Calculated properties

Formula & Space group & Functional & Remark & ω$_{max}$(Γ) [1/cm] \\
\hline
In$_{4}$AlPAs$_{4}$ & Imm2, No. 44 & r²SCAN+D4 & without LO-TO splitting & 356 \\